First-principles data

| Compound | Symmetry | Case | Functional | Remark | Result |
|---|---|---|---|---|---|
| α-Al2O3 | R-3c | C on O's site next to Zr on Al's site, charge +1, atom: Zr with 5 O at 1.98 to 2.22 Å and 1 C at 2.16 Å, part of the defect | PBEsol ΔSCF on r2SCAN geometries | such values missed their lab check, which had only other elements | Zr 3d binding energy minus that of zirconium substituting for aluminum in charge state +1 -1.09 eV |
| orthorhombic Hf0.5Zr0.5O2(100) on amorphous SiO2 | - | Zr atom (bonded to 6 O at 2.05 to 2.26 Å and 1 Si at 2.83 Å; 4.0 Å from the defect's centre; 1.4 Å into the orthorhombic Hf0.5Zr0.5O2 from the interface) at an O vacancy with added H (charge -1; 0.3 Å into the amorphous SiO2 from the interface) in a stack | PBEsol ΔSCF on HSE06 geometries | atoms' shifts narrowly missed their lab check; one small model of the interface; the alloy is an ordered stand-in; atoms move off their sites | Zr 3d core-level shift from the average line within undefected orthorhombic-phase Hf<sub>0.5</sub>Zr<sub>0.5</sub>O<sub>2</sub> -0.38 eV; ground-state part of the Zr 3d core-level binding-energy shift vs. the average line in pristine orthorhombic Hf<sub>0.5</sub>Zr<sub>0.5</sub>O<sub>2</sub> -0.22 eV; screening part of the Zr 3d XPS chemical shift, measured from the mean line position within the orthorhombic Hf<sub>0.5</sub>Zr<sub>0.5</sub>O<sub>2</sub> with the defect absent -0.16 eV |